1. amorphous-phase InGaZnO4, O atom (bonded to 2 Ga and 1 Zn; 2.53 Å from the defect) at an O vacancy (charge +2; the missing O was bonded to 2 Ga and 1 Zn; nearest metals Zn at 1.8 Å, Ga at 2.2 Å, Ga at 2.3 Å, Zn at 2.9 Å and Zn at 3.4 Å): HSE06 on r²SCAN geometries (remark: such values missed their lab check; a learned potential made the glass) ¹⁷O quadrupole coupling constant (C_Q) 4.62 MHz